P at the (10-13)[1-210] symmetric tilt grain boundary in hcp Ru, substituting for Ru, 1.5 solute atoms per nm² by r2SCAN + Landauer transport (remark: this method missed its lab check on pure metals' clean boundaries; may not be converged) => impurity-induced excess boundary resistance (resistance × area) 0.087 fΩ m², area-specific resistance 0.405 fΩ m², mean probability of electron backscattering at the interface 41.7 %, area-normalized Landauer conductance 1.029 ×10¹⁵ S/m²
GaF3 + SiH2Cl2 → Ga(SiHCl2)F2 + HF (silylation, gas phase) by PW6B95-D3(BJ)//ωB97X-D3(BJ) (remark: not checked against measurements) => activation enthalpy at 298 K relative to the separated reactants on the singlet surface 130.6 kJ/mol
am-Al2O3 with a surface OH concentration of 7.2 per nm², C atom (in C2H4O; bonded to H, O and C, and to O of the surface) of reacted MeCHO (bonded to the surface, from which H2O came loose), adsorbed at an areal density of 0.90/nm² by r2SCAN ΔSCF on r2SCAN+rVV10 geometries (remark: not checked against measurements; one small patch, and a learned potential made the glass; the surface is metastable, as it has a lower form; other products may be lower) => core-level C 1s binding-energy shift (relative to C bonded to H, O and C in gaseous MeCHO) -1.34 eV, initial-state part of the C 1s shift (relative to C bonded to H, O and C in gaseous MeCHO) 0.35 eV, final-state (screening) part of the C 1s shift (relative to C bonded to H, O and C in gaseous MeCHO) -1.69 eV
allyl cation formation by electron impact in the gas phase (e + Fe(C3H5) → C3H5⁺ + Fe + 2e) by B2GP-PLYP-D3(BJ)//ωB97X-D3(BJ) (remark: not checked against measurements; a ground state's spin is unsure) => thermochemical threshold at 0 K 9.09 eV
cubic diamond (C), N–H complex (N_C–H_i), charge 0, C3v symmetry, local vibrational mode: the 2nd highest of 2, a bend or wag of H across its bonds to C and N, 2-fold degenerate by r2SCAN meta-GGA => wave number within the harmonic approximation 1455 1/cm, harmonic frequency from the reduced set of displacements used to compare functionals 1457 1/cm
amorphous oxide with a metal composition of In:Ga:Zn = 1:1:4, In atom (neighbours O at 2.07, 2.12, 2.13, 2.16 and 2.29 Å; nearest metal Zn at 3.11 Å; 5.38 Å from the defect) at an O vacancy holding one H (charge 0; as H on metal; the missing O was bonded to 2 Ga and 2 Zn; nearest metals Zn at 1.4 Å, Ga at 1.9 Å, Ga at 2.3 Å, Zn at 2.6 Å and Zn at 3.0 Å) by LAK on r2SCAN geometries (remark: a learned potential made the glass; this form is never the stable one in HSE06) => s-orbital spin population in the atom's PAW sphere -0.002 electrons, p-orbital spin population in the atom's PAW sphere -0.002 electrons, d-projected spin population within the atomic PAW sphere 0.000 electrons
ZnEt2 adsorbed on β-Si3N4(0001) with 6.0 OH and 6.0 NH per nm², associative (non-dissociative) adsorption at 0.67 nm⁻² by r2SCAN+rVV10 (remark: not checked against measurements; the surface is metastable, as it has a lower form) => Ead (negative values indicate attraction to the surface) -0.63 eV
the gas-phase reaction TaF4(OEt) → TaF4 + OEt by PBE0-D3(BJ) (remark: not checked against measurements) => bond dissociation enthalpy, ΔH_298 424.9 kJ/mol, ΔS of reaction at T = 298 K and p = 1 bar 178 J/(mol K)
InP (F-43m), under a constant hydrostatic tension of 2 GPa, in tension along [111], other stresses relaxed, stress and strain counted from the hydrostatic state by r2SCAN meta-GGA => σ_true at 15% tensile strain 10.1 GPa, σ_true at 16.2% tensile strain 9.93 GPa, σ_true at 17.5% tensile strain 9.48 GPa
isolated Ne⁰–Pd⁰ atom pair, collision treated classically, repulsive wall only, lowest state found, as a function of relative translational energy by scalar-relativistic Hartree-Fock (remark: not checked against measurements) => σm at 100 eV 3.22 Å², σm at 300 eV 1.89 Å², σm at 1000 eV 0.942 Å², σm at 3000 eV 0.443 Å²
clean surface of InGaZnO4 in the amorphous phase, Cl atom (bonded to Si; Cl-Si 2.12 Å; one of 3 alike) of intact adsorbed Si2Cl6, adsorbed at an areal density of 0.86/nm² by HSE06 ΔSCF on r2SCAN+rVV10 geometries (remark: not checked against measurements; one small patch, and a learned potential made the glass; at best metastable, as a reacted form is lower) => Cl 2p3/2 core-level shift (CLS) from the line of Cl bound to Si in gas-phase Si2Cl6 -1.45 eV
gas-phase reaction AlH2(CH3CH(CH3)O) → AlH3 + CH3C(CH3)O by rev-vdW-DF2//PBE0-D3(BJ) (remark: the same calculation in ωB97M-V missed its lab check) => ΔrH(298 K) 177.1 kJ/mol
monoclinic ZrO2, Cl–N complex (Cl_O–N_O), charge state +3, 3-fold coordinated O site, C1 symmetry by RPBE at r2SCAN's lattice => d(N–O) at the defect 1.389 Å
isolated O⁰–Sn⁰ atom pair, lowest-energy state found, with respect to the isolated atoms by scalar-relativistic Hartree-Fock (remark: not checked against measurements) => two-body interaction energy at 0.2 Å separation 7506.2 eV, two-body interaction energy at 0.25 Å separation 4636.8 eV, two-body interaction energy at 0.3 Å separation 3040.6 eV, two-body interaction energy at 0.35 Å separation 2107.8 eV, two-body interaction energy at 0.4 Å separation 1521.6 eV, two-body interaction energy at 0.45 Å separation 1116.4 eV
wurtzite Al0.67Sc0.33N with Ga on 16.7% of the cation sites, (0001) film at -3% biaxial strain, one quasi-random Al24Sc16Ga8N48 cell by r2SCAN+rVV10 => mean BEC of Al perpendicular to c 2.63 e, mean Born dynamical charge of Al along [0001] or [001] (c axis) 2.70 e, mean BEC of Sc perpendicular to c 3.06 e, mean Born dynamical charge of Sc along [0001] or [001] (c axis) 3.17 e, mean BEC of Ga perpendicular to c 2.62 e, mean Born dynamical charge of Ga along [0001] or [001] (c axis) 2.82 e
La-Ga compound LaGa6 (P4/nbm), cell and coordinates from the r²SCAN meta-GGA by r2SCAN with spin–orbit coupling => a-axis ρ₀λ figure of merit in the constant-mean-free-path approximation 23.5 ×10⁻¹⁶ Ω m², c-axis ρ₀λ figure of merit in the constant-mean-free-path approximation 56.4 ×10⁻¹⁶ Ω m², resistivity scaling figure of merit ρλ (constant-λ approximation, from orientation-averaged σ) 29.2 ×10⁻¹⁶ Ω m²